{"formula": "Zn2TeS", "sg": "I-42d", "case": "(001) surface", "xc": "r²SCAN+rVV10", "surface energy [J/m²]": 0.7}
{"formula": "tetragonal B1 Fe5 Ge2", "sg": "I4/mcm, No. 140", "case": "(301) face", "xc": "r2SCAN", "surface energy [J/m²]": 1.5}
{"formula": "spinel manganese thiochromite", "sg": "Fd-3m, No. 227", "case": "(310) face", "xc": "r2SCAN", "remark": "may be polar", "surface energy [J/m²]": 0.9}
{"formula": "tetragonal O2 Sc2 Sr1", "sg": "I4/mmm, No. 139", "case": "(103) face", "xc": "r²SCAN+rVV10", "surface energy [J/m²]": 0.8}
{"formula": "Er2Ni2Sn", "sg": "P4/mbm", "case": "(100) surface, no spin", "xc": "r2SCAN", "surface energy [J/m²]": 1.4}
{"formula": "Ru2FeSi", "sg": "Fm-3m", "case": "(110) surface", "xc": "PBEsol", "surface energy [J/m²]": 2.5}
{"formula": "monoclinic La1 O9 V3", "sg": "P2_1/m, No. 11", "case": "(001) face", "xc": "r2SCAN", "surface energy [J/m²]": 0.4}
{"formula": "orthorhombic Be1 Hg2 Te3", "sg": "Cmc2_1, No. 36", "case": "(110) face", "xc": "r2SCAN", "surface energy [J/m²]": 0.2}